First-principles data

[LAK with a full core hole on r²SCAN geometries] amorphous InGaZnO4 (cooled at 270 K/ps), O atom (neighbours Zn at 1.88 Å (which has 4 O), In at 2.15 Å (5 O), In at 2.21 Å (6 O), In at 2.49 Å (6 O)), defect-free, quenched sample 4, 1 eV broadening, energy scale calibrated to ZnO's measured peak (remark: not checked against measurements; a learned potential made the glass): O K-edge absorption cross section at the 1st of 4 peaks = 0.98 Mb, σ_abs at O K-edge peak 2 of 4 = 0.81 Mb, σ_abs at the 3rd of 4 O K-edge peaks = 0.64 Mb, σ_abs at the 4th of 4 O K-edge maxima = 0.37 Mb